- nickel monosilicide in Pnma, randomly distributed Si_Ni substitutional defects, 6.2 defects per 100 lattice sites, i.e. 12% of the Ni sublattice, static lattice, directionally averaged: PBEsol + Kubo-Greenwood (remark: not checked against measurements; a cell changed shape, which a film might not allow) ρ_res 78.8 uOhm cm, specific residual resistivity of the defects ρ0/c 13 μΩ cm per % of sites
- niobium trialuminide in I4/mmm, random distribution of interstitial oxygen, 6.2 point defects per 100 sites of the D0₂₂ lattice, atomic motion neglected, mean over crystal directions: LDA + Kubo-Greenwood on PBEsol geometries (remark: not checked against measurements; over 15% unsure, as the sampled cells differ; the extrapolation to zero broadening is over 20% unsure; the cells have too few levels near the Fermi level for a sure extrapolation; the true value may be far higher, owing to localization; the host has few or slow carriers, so it may be off severalfold) ρ_res 427 uOhm cm, specific residual resistivity of the defects ρ0/c 68 μΩ cm per % of sites
- tantalum carbide in Fm-3m, randomly distributed O_C substitutional defects, 2.9 defects per 100 lattice sites, i.e. 6% of the C sublattice, static lattice, directionally averaged: r2SCAN + Kubo-Greenwood on PBEsol geometries (remark: not checked against measurements) ρ_res 30.7 uOhm cm, specific residual resistivity of the defects ρ0/c 11 μΩ cm per % of sites
- PtSi in Pnma, randomly placed interstitial O atoms, 3.0 per 100 lattice sites, atoms at rest, averaged over directions: LDA + Kubo-Greenwood on PBEsol geometries (remark: not checked against measurements; the perfect host distorts too; part may come from the host's own distortion; many defects may have changed form on relaxing) ρ_res 112 uOhm cm, specific residual resistivity of the defects ρ0/c 37 μΩ cm per % of sites
- TiN in Fm-3m, randomly placed H atoms on N sites, 12.0 per 100 lattice sites, or 24% of the N sites, atoms at rest, averaged over directions: r2SCAN + Kubo-Greenwood on PBEsol geometries (remark: not checked against measurements) ρ_res 144 uOhm cm, specific residual resistivity of the defects ρ0/c 12 μΩ cm per % of sites
- WC in P-6m2, randomly placed O atoms on C sites, 2.9 per 100 lattice sites, or 6% of the C sites, atoms at rest, averaged over directions: PBEsol + Kubo-Greenwood (remark: not checked against measurements; over 15% unsure, as the sampled cells differ; the extrapolation to zero broadening is over 20% unsure; the cells have too few levels near the Fermi level for a sure extrapolation) ρ_res 8.8 uOhm cm, specific residual resistivity of the defects ρ0/c 3.0 μΩ cm per % of sites
- titanium disilicide in Fddd, disorder due to antisite defects, degree of long-range order η = 0.74, 1 for perfect order, 0 for a random alloy, no lattice vibrations, isotropic average: PBEsol + Kubo-Greenwood (remark: not checked against measurements) ρ_res 154 uOhm cm
- zirconium nitride in Fm-3m, randomly distributed O_N substitutional defects, 12.0 defects per 100 lattice sites, i.e. 24% of the N sublattice, static lattice, directionally averaged: PBEsol + Kubo-Greenwood (remark: not checked against measurements) ρ_res 21.6 uOhm cm, specific residual resistivity of the defects ρ0/c 1.8 μΩ cm per % of sites